Calculated properties

At the optB88-vdW//rev-vdW-DF2 level, the dissociation of adsorbed IrI2 into adsorbed IrI and I on Ir(111) (remark: the same calculation in rev-vdW-DF2 missed its lab check) shows a forward activation barrier from the adsorbed reactant of 0.26 eV. According to rev-vdW-DF2, the dissociation of RhCl(CO)* into RhCl* and CO* on the Rh(111) surface precovered with CO at 6.0 nm⁻² (supercell area of 1.01 nm²) (remark: this method missed its lab check on clean surfaces' barriers; only an estimate, as no saddle converged) has a forward activation barrier from the adsorbed reactant of 0.81 eV and a change in transition-state energy from the clean surface, with both energies relative to the gas of 0.70 eV.